Calculated properties

solid In2(C7H16NO2)2(Me)4 (C7H16NO2 has SMILES COCCNCC(C)(C)[O-]), molecular crystal, space group P-1, 2 formula units per primitive cell, hypothetical packing copied from the Al analogue | rev-vdW-DF2 | mean In-O bond length: 2.236 Å | mean In-C bond length: 2.181 Å | mean In-N bond length: 2.522 Å | shortest intermolecular H-H contact: 2.19 Å | shortest intermolecular C-H contact: 2.88 Å | shortest intermolecular O-H contact: 2.63 Å